Simulation summary

1. bare Ta(110) surface, O atom (bonded to 3 Ta of the surface) of reacted N2O (split into N2 (on Ta) and O (on Ta)), adsorbed at a surface density of 0.81 × 10¹⁴ per cm²: r2SCAN ΔSCF on r2SCAN+rVV10 geometries (remark: not checked against measurements; other products may be lower) O 1s BE shift (after adding the work function of the surface without adsorbates, reference: O attached to N in N2O vapor) -6.24 eV, O 1s BE shift, initial-state part (adsorbate-free surface WF added, reference: O bonded to N in gas-phase N2O) -1.47 eV, O 1s BE shift due to final-state effects, referenced to O bound to N in N2O vapor (WF of the adsorbate-free surface added to the BE) -4.77 eV
2. amorphous Al2O3/amorphous InGaZn4O7 heterostructure, O atom (bonded to 3 Al at 1.78 to 1.85 Å; 5.7 Å from the defect's centre; 2.4 Å into the amorphous Al2O3 from the interface) at interstitial O (charge -2; 0.3 Å into the amorphous Al2O3 from the interface) in a stack: HSE06 ΔSCF (remark: atoms' shifts narrowly missed their lab check; one small model of the interface; includes a wider rearrangement of the stack; atoms move off their sites) O 1s core-electron binding energy shift (ΔCEBE), zeroed at the interior average of the amorphous Al2O3 film without the defect -0.71 eV
3. α-Al2O3 with a hydroxylated (0001) facet carrying terminal OH at 5.1 nm⁻² and bridged OH at 5.1 nm⁻², O atom (bonded to H and C; accepting an H bond from O, donating an H bond to O) of intact adsorbed acetylacetone (enol), adsorbed at a surface density of 0.73 × 10¹⁴ per cm²: r2SCAN ΔSCF on r2SCAN+rVV10 geometries (remark: not checked against measurements; a bond of the surface opens) core-level O 1s binding-energy shift relative to O bonded to H and C in gaseous Hacac 0.78 eV, initial-state part of the O 1s shift (relative to O bonded to H and C in gaseous Hacac) 1.89 eV, final-state (screening) part of the O 1s shift (relative to O bonded to H and C in gaseous Hacac) -1.11 eV
4. amorphous gallium zinc oxide with an atomic Ga:Zn ratio of 2:1, O atom (of a hydroxyl; neighbours Ga at 1.93 Å (which has 4 O), Ga at 2.15 Å (6 O); H at 0.966 Å; 0.97 Å from the defect) at interstitial H (charge -1; as a hydroxyl; nearest metals Ga at 2.5 Å, Ga at 2.7 Å, Ga at 3.1 Å, Ga at 3.3 Å and Ga at 3.3 Å): HSE06 ΔSCF on r2SCAN geometries (remark: a learned potential made the glass; metals trap two of the electrons; includes a lasting rearrangement of the glass; without the cell's charged background, about 0.2 eV higher per unit of positive charge) O 1s XPS binding energy shift vs. the mean over O atoms in the defect-free film 0.92 eV
5. In-Ga-Zn oxide (amorphous, 5:1:6 metal atomic ratio), O atom (neighbours Zn at 2.01 Å (which has 4 O), Zn at 2.03 Å (4 O), In at 2.04 Å (5 O), In at 2.18 Å (6 O)), quenched sample no. 7, free of defects: LAK ΔSCF on r2SCAN geometries (remark: not checked against measurements; a learned potential made the glass) O 1s XPS binding energy shift vs. the mean over O atoms in the defect-free film 0.12 eV
6. amorphous SiO2/amorphous InGaZnO4 heterostructure, O atom (bonded to 2 Ga at 1.85 to 1.86 Å and 1 Zn at 2.14 Å; 3.2 Å from the defect's centre; 3.5 Å into the amorphous InGaZnO4 from the interface) at an O vacancy with added S (charge 0; 0.7 Å into the amorphous InGaZnO4 from the interface) in a stack: r2SCAN ΔSCF on HSE06 geometries (remark: atoms' shifts narrowly missed their lab check; one small model of the interface) O 1s CLS vs. the same atom with the defect absent -0.08 eV
7. m-HfO2, point defect S_O, charge +4, on the O site with 3 Hf at 2.04 to 2.14 Å, atom: O with 1 S at 1.63 Å and 3 Hf at 2.21 to 2.40 Å, 1.6 Å from the defect: r2SCAN ΔSCF (remark: such values missed their lab check; metastable, as the same atoms form a lower defect) ΔEB(O 1s) relative to the same site in the perfect lattice 3.32 eV, O 1s XPS chemical shift vs. the mean of all oxygen sites in the defect-free crystal 3.07 eV, initial-state contribution to the O 1s core-level shift relative to the same site in the perfect crystal 3.24 eV, screening contribution to the O 1s binding-energy shift with respect to the corresponding site in the pristine crystal 0.08 eV
8. amorphous Ga2O3, O atom (neighbours Ga at 1.84 Å (which has 5 O), Ga at 1.93 Å (5 O), Ga at 1.94 Å (5 O)), defect-free, quenched sample 5: r2SCAN ΔSCF (remark: not checked against measurements; a learned potential made the glass) O 1s XPS binding energy shift vs. the mean over O atoms in the defect-free film -0.67 eV
9. hexagonal La2O3 (space group P-3m1), Al_La–H_i complex, charge +1, atom: O with 1 H at 0.98 Å and 5 La at 2.60 to 2.82 Å, 1.0 Å from the defect: r2SCAN ΔSCF (remark: such values missed their lab check) ΔEB(O 1s) relative to the same site in the perfect lattice 2.64 eV, O 1s XPS chemical shift vs. the mean of all oxygen sites in the defect-free crystal 2.37 eV, initial-state contribution to the O 1s core-level shift relative to the same site in the perfect crystal 1.56 eV, screening contribution to the O 1s binding-energy shift with respect to the corresponding site in the pristine crystal 1.08 eV
10. amorphous HfO2 on amorphous InGaZn4O7, O atom (bonded to 1 H at 0.99 Å, 1 Zn at 2.05 Å and 1 In at 2.15 Å; bonded to the added H; 3.4 Å into the amorphous InGaZn4O7 from the interface) at an O vacancy with added NH (charge +6; 1.6 Å into the amorphous InGaZn4O7 from the interface) in a stack: PBEsol ΔSCF on HSE06 geometries (remark: atoms' shifts narrowly missed their lab check; one small model of the interface; includes a wider rearrangement of the stack; an unsure alignment; atoms move off their sites; the passivant doesn't stay bonded at the defect) O 1s CLS vs. the same atom with the defect absent 1.11 eV, initial-state contribution to the O 1s core-level shift relative to the same atom without the defect 0.50 eV, final-state relaxation contribution to the O 1s BE shift vs. the same atom with no defect 0.61 eV
11. In-Ga-Zn oxide (amorphous, 1:2:1 metal atomic ratio), O atom (of a hydroxyl; neighbours Ga at 1.90 Å (which has 4 O), In at 2.27 Å (6 O), In at 2.60 Å (6 O); H at 0.973 Å; 0.97 Å from the defect) at interstitial H (charge -1; as a hydroxyl; nearest metals Ga at 2.5 Å, In at 2.7 Å, In at 3.0 Å, Ga at 3.1 Å and Zn at 3.1 Å): HSE06 ΔSCF on r2SCAN geometries (remark: a learned potential made the glass; it may ionize in a larger cell; metals trap two of the electrons, and in HSE06 such forms are almost never as stable as charge +1; without the cell's charged background, about 0.2 eV higher per unit of positive charge) O 1s XPS binding energy shift vs. the mean over O atoms in the defect-free film 1.87 eV
12. zircon-type HfSiO4, P_Si–Va_Hf complex, charge -1, atom: O with 1 O at 1.49 Å and 1 Si at 1.70 Å, 1.9 Å from the defect: HSE06 ΔSCF on r2SCAN geometries (remark: such values missed their lab check) EB(O 1s) − EB(O 1s, perfect crystal) 1.82 eV
13. amorphous Al2O3 on single-layer WSe2, O atom (bonded to 2 Al at 1.74 to 1.84 Å with an angle of 106°; 0.0 Å from the defect's centre; 1.4 Å into the amorphous Al2O3 from the interface) at an O dangling bond (backed by one Al) (charge -1; 1.4 Å into the amorphous Al2O3 from the interface) in a stack: PBEsol ΔSCF on HSE06+D3(BJ) geometries (remark: atoms' shifts narrowly missed their lab check; one small model of the interface; includes a wider rearrangement of the stack; a bond of the stack has broken) O 1s CLS vs. the same atom with the defect absent -1.88 eV, initial-state contribution to the O 1s core-level shift relative to the same atom without the defect -1.29 eV, final-state relaxation contribution to the O 1s BE shift vs. the same atom with no defect -0.59 eV
14. amorphous indium gallium oxide with an atomic In:Ga ratio of 1:5, O atom (neighbours Ga at 1.83 Å (which has 4 O), Ga at 1.86 Å (4 O), Ga at 1.93 Å (4 O); 2.45 Å from the defect) at interstitial H (charge -1; as H on metal; nearest metals Ga at 1.7 Å, Ga at 1.8 Å, Ga at 2.7 Å, Ga at 3.2 Å and Ga at 3.2 Å): LAK ΔSCF on r2SCAN geometries (remark: not checked against measurements; a learned potential made the glass; usually not the lowest form at this charge; without the cell's charged background, about 0.2 eV higher per unit of positive charge) O 1s XPS binding energy shift vs. the mean over O atoms in the defect-free film 0.15 eV
15. amorphous Al2O3 layer between (001)-oriented TaN electrodes with an additional 4.8 oxygen atoms per square nanometre, added O atom (bonded to 1 Ta at 1.77 Å and 1 Al at 1.91 Å with an angle of 168°; 2.0 Å into the amorphous Al2O3 from the electrode's outer plane) at interstitial O (2.0 Å into the amorphous Al2O3 from the electrode's outer plane) in a stack: r2SCAN ΔSCF (remark: atoms' shifts narrowly missed their lab check; one small model of the interface; the stack has a lower, rebuilt form; includes a wider rearrangement of the stack; atoms move off their sites; the shift's zero is unsure by a few tenths of an eV) O 1s core-level shift (CLS) referenced to the average binding energy 3 to 5.5 Å from the metal in amorphous Al2O3 with the defect absent -1.64 eV
16. amorphous Al2O3/amorphous InGaZnO4 heterostructure, O atom (bonded to 1 Ga at 1.80 Å, 1 In at 2.07 Å and 1 Zn at 2.16 Å; 4.2 Å from the defect's centre; 5.0 Å into the amorphous InGaZnO4 from the interface) at C on O's site with added H (charge +7; 2.8 Å into the amorphous InGaZnO4 from the interface) in a stack: r2SCAN ΔSCF on HSE06 geometries (remark: atoms' shifts narrowly missed their lab check; one small model of the interface; includes a wider rearrangement of the stack; an unsure alignment; atoms move off their sites) O 1s CLS vs. the same atom with the defect absent 1.09 eV
17. amorphous Al2O3 on amorphous InGa3Zn2O8, O atom (bonded to 2 Al at 1.80 to 1.88 Å, 1 Ga at 1.86 Å and 1 Zn at 1.99 Å; 4.6 Å from the defect's centre; 0.1 Å into the amorphous Al2O3 from the interface) at an O vacancy (charge +2; 0.2 Å into the amorphous InGa3Zn2O8 from the interface) in a stack: r2SCAN ΔSCF on HSE06 geometries (remark: atoms' shifts narrowly missed their lab check; one small model of the interface; includes a wider rearrangement of the stack) O 1s CLS vs. the same atom with the defect absent 1.13 eV
18. amorphous gallium zinc oxide with an atomic Ga:Zn ratio of 1:2, O atom (of those within 4 Å) whose 1s level changes most at an O vacancy (charge +2): r2SCAN ΔSCF (remark: not checked against measurements; a learned potential made the glass; without the cell's charged background, about 0.2 eV higher per unit of positive charge; most sites include a lasting rearrangement of the glass) mean O 1s core-level binding-energy shift over 31 sites (relative to the O mean in the defect-free film) 0.33 eV, ΔBE(O 1s) relative to the O mean in the defect-free film (min of 31 sites) -0.94 eV, maximum ΔEB(O 1s) over 31 sites, referenced to the mean for O in the defect-free film 1.25 eV, O 1s core-level binding energy shift relative to the O average in the defect-free film, averaged over the 5 sites bonded to 2 Ga and 1 Zn 0.58 eV, O 1s core-level binding energy shift relative to the O average in the defect-free film, averaged over the 4 sites bonded to 2 Ga and 2 Zn 0.65 eV, O 1s core-level binding energy shift relative to the O average in the defect-free film, averaged over the 6 sites bonded to 1 Ga and 2 Zn 0.14 eV
19. a-InGaZnO4 (6.9 OH/nm²), O atom (in C4H11O3Si; bonded to C and Si; accepting an H bond from O) of the adsorbed product of the step O-Si(OEt)3* + H2O → O-Si(OH)(OEt)2* + EtOH (earlier: Si(OEt)4 binds at O-H and loses OEt as EtOH), adsorbed at a surface density of 0.86 × 10¹⁴ per cm²: PBEsol ΔSCF on r2SCAN+rVV10 geometries (remark: not checked against measurements; one small patch, and a learned potential made the glass; the surface is metastable, as it has a lower form; the product may have lower forms) O 1s binding energy shift vs. O bound to C and Si in gaseous Si(OEt)4 -0.85 eV
20. In-Ga-Zn oxide (amorphous, 1:1:2 metal atomic ratio), O atom (neighbours Ga at 1.84 Å (which has 3 O), In at 2.09 Å (5 O), Zn at 2.16 Å (4 O), In at 2.39 Å (7 O); 2.54 Å from the defect) at an O vacancy holding one H (charge -1; as H on metal; the missing O was bonded to 1 In, 1 Ga and 1 Zn; nearest metals Ga at 1.7 Å, In at 2.2 Å, Zn at 2.4 Å, Zn at 3.1 Å and Zn at 3.2 Å): HSE06 ΔSCF on r2SCAN geometries (remark: not checked against measurements; a learned potential made the glass; it may ionize in a larger cell; metals trap two of the electrons, and in HSE06 such forms are almost never as stable as charge +1; without the cell's charged background, about 0.2 eV higher per unit of positive charge) O 1s XPS binding energy shift vs. the mean over O atoms in the defect-free film -0.52 eV
21. amorphous In-Zn oxide (In:Zn = 2:1), O atom (neighbours Zn at 2.04 Å (which has 4 O), In at 2.07 Å (5 O), In at 2.11 Å (5 O), Zn at 2.15 Å (4 O); 3.03 Å from the defect) at interstitial H (charge -1; as H on metal; nearest metals Zn at 1.6 Å, Zn at 2.4 Å, In at 2.7 Å, In at 3.3 Å and In at 3.4 Å): HSE06 ΔSCF on r2SCAN geometries (remark: not checked against measurements; a learned potential made the glass; usually not the lowest form at this charge; without the cell's charged background, about 0.2 eV higher per unit of positive charge) O 1s XPS binding energy shift vs. the mean over O atoms in the defect-free film 0.42 eV
22. amorphous In-Zn oxide (In:Zn = 1:2), O atom (neighbours Zn at 1.98 Å (which has 4 O), Zn at 1.99 Å (4 O), Zn at 2.00 Å (4 O), In at 2.08 Å (5 O); 2.38 Å from the defect) at an O vacancy (charge +2; the missing O was bonded to 2 In and 2 Zn; nearest metals In at 2.4 Å, Zn at 2.5 Å, Zn at 2.7 Å, In at 2.8 Å and Zn at 2.9 Å): r2SCAN ΔSCF (remark: not checked against measurements; a learned potential made the glass; includes a lasting rearrangement of the glass; without the cell's charged background, about 0.2 eV higher per unit of positive charge) O 1s XPS binding energy shift vs. the mean over O atoms in the defect-free film 0.15 eV
23. In-Ga-Zn oxide (amorphous, 3:2:1 metal atomic ratio), O atom (neighbours Ga at 2.08 Å (which has 6 O), In at 2.12 Å (6 O), Ga at 2.19 Å (5 O), In at 2.28 Å (6 O); 3.9 Å from the defect) at interstitial H (charge -1; as H on metal; nearest metals Ga at 1.7 Å, Ga at 1.9 Å, Ga at 2.8 Å, Ga at 2.9 Å and In at 3.3 Å): r2SCAN ΔSCF (remark: not checked against measurements; a learned potential made the glass; usually not the lowest form at this charge; without the cell's charged background, about 0.2 eV higher per unit of positive charge) O 1s XPS binding energy shift vs. the mean over O atoms in the defect-free film -0.69 eV
24. amorphous In-Ga-Zn oxide (In:Ga:Zn = 4:1:1), O atom (neighbours In at 2.18 Å (which has 5 O), In at 2.26 Å (5 O), In at 2.31 Å (6 O), In at 2.35 Å (5 O); 2.15 Å from the defect) at an O vacancy (charge +2; the missing O was bonded to 2 In and 1 Zn; nearest metals Zn at 1.9 Å, In at 1.9 Å, In at 2.3 Å, In at 3.1 Å and In at 3.2 Å): HSE06 ΔSCF on r2SCAN geometries (remark: not checked against measurements; a learned potential made the glass; without the cell's charged background, about 0.2 eV higher per unit of positive charge) O 1s XPS binding energy shift vs. the mean over O atoms in the defect-free film -0.20 eV
25. In-Ga-Zn oxide (amorphous, 5:1:3 metal atomic ratio), O atom (neighbours Zn at 1.99 Å (which has 3 O), In at 2.13 Å (5 O), In at 2.25 Å (6 O), In at 2.41 Å (5 O); 2.51 Å from the defect) at an O vacancy (charge 0; the missing O was bonded to 2 In and 2 Zn; nearest metals Zn at 1.6 Å, Zn at 1.7 Å, In at 2.0 Å, In at 2.3 Å and Ga at 3.3 Å): r2SCAN ΔSCF (remark: not checked against measurements; a learned potential made the glass; the structure isn't a minimum in HSE06) O 1s XPS binding energy shift vs. the mean over O atoms in the defect-free film -0.55 eV
26. Al2O3 on (001) silicon, O atom (bonded to 3 Al at 1.82 to 2.15 Å; 4.8 Å from the defect's centre; 6.5 Å into the amorphous Al2O3 from the interface) at an O vacancy (charge 0; 3.8 Å into the amorphous Al2O3 from the interface) in a stack: r2SCAN ΔSCF on HSE06 geometries (remark: atoms' shifts narrowly missed their lab check; one small model of the interface; includes a wider rearrangement of the stack; not converged with the cell's size) O 1s core-electron binding energy shift (ΔCEBE), zeroed at the interior average of the amorphous Al2O3 film without the defect 0.52 eV
27. InP(110) (clean surface), O atom (bonded to P of the surface) of reacted N2O (split into N2 (with no bond to the surface) and O (on P)), adsorbed at a surface density of 0.68 × 10¹⁴ per cm²: r2SCAN ΔSCF on r2SCAN+rVV10 geometries (remark: not checked against measurements; other products may be lower) ΔBE(O 1s) vs. O bonded to N in N2O(g) -7.73 eV, initial-state component of the O 1s binding energy shift with respect to O bound to N in gaseous N2O -3.77 eV, O 1s core-level shift minus its initial-state part, relative to O bonded to N in gas-phase N2O -3.96 eV
28. amorphous indium zinc oxide with an atomic In:Zn ratio of 1:5, O atom (neighbours Zn at 1.90 Å (which has 4 O), Zn at 1.93 Å (4 O), Zn at 2.02 Å (4 O), Zn at 2.15 Å (5 O); 2.83 Å from the defect) at interstitial H (charge -1; as H on metal; nearest metals Zn at 1.6 Å, Zn at 1.8 Å, Zn at 2.2 Å, Zn at 3.3 Å and Zn at 3.3 Å): r2SCAN ΔSCF (remark: not checked against measurements; a learned potential made the glass; usually not the lowest form at this charge; includes a lasting rearrangement of the glass; without the cell's charged background, about 0.2 eV higher per unit of positive charge) O 1s XPS binding energy shift vs. the mean over O atoms in the defect-free film -0.46 eV
29. α-cristobalite SiO2 (101) with silanol number αOH = 4.9 nm⁻² (single silanols), O atom (in C4H12NO3Si; bonded to O and C; accepting an H bond from O) of the adsorbed product of the step O-SiH2(NEt2)* + O3 → O-SiH2(NEtCHMe-OOOH)* (earlier: SiH2(NEt2)2 binds at O-H and loses NEt2 as HNEt2), adsorbed at a surface density of 0.61 × 10¹⁴ per cm²: r2SCAN ΔSCF on r2SCAN+rVV10 geometries (remark: not checked against measurements; the product may have lower forms; less sure, as electrons probably drifted into a level that the hole pulls down) O 1s BE shift (reference: O attached to O in O3 vapor) -2.71 eV, core-hole relaxation part of ΔEB(O 1s) w.r.t. O bound to a neighbouring O in gas-phase O3 -1.98 eV
30. SiO2 on (110)-oriented Si0.75Ge0.25 strained to match the silicon lattice, O atom (bonded to 1 Si at 1.60 Å and 1 P at 1.60 Å with an angle of 148°; bonded to the added P; 3.0 Å into the amorphous SiO2 from the interface) at a Si dangling bond (backed by three O) with P in place of the Si (charge 0; 4.3 Å into the amorphous SiO2 from the interface) in a stack: HSE06 ΔSCF (remark: atoms' shifts narrowly missed their lab check; one small model of the interface) O 1s CLS vs. the same atom with the defect absent 0.00 eV
31. amorphous Al2O3/amorphous In3GaZn2O8 heterostructure, O atom (bonded to 1 Zn at 1.95 Å and 3 In at 2.17 to 2.24 Å; 2.7 Å from the defect's centre; 5.6 Å into the amorphous In3GaZn2O8 from the interface) at an O vacancy with added N (charge -1; 6.8 Å into the amorphous In3GaZn2O8 from the interface) in a stack: PBEsol ΔSCF on HSE06 geometries (remark: atoms' shifts narrowly missed their lab check; one small model of the interface; includes a wider rearrangement of the stack) O 1s CLS vs. the same atom with the defect absent -0.38 eV, initial-state contribution to the O 1s core-level shift relative to the same atom without the defect -0.36 eV, final-state relaxation contribution to the O 1s BE shift vs. the same atom with no defect -0.02 eV
32. amorphous In-Ga oxide (In:Ga = 3:1), O atom (neighbours In at 2.12 Å (which has 5 O), In at 2.15 Å (5 O), In at 2.21 Å (5 O), In at 2.58 Å (7 O)), defect-free, quenched sample 5: LAK ΔSCF on r2SCAN geometries (remark: not checked against measurements; a learned potential made the glass) O 1s XPS binding energy shift vs. the mean over O atoms in the defect-free film -0.58 eV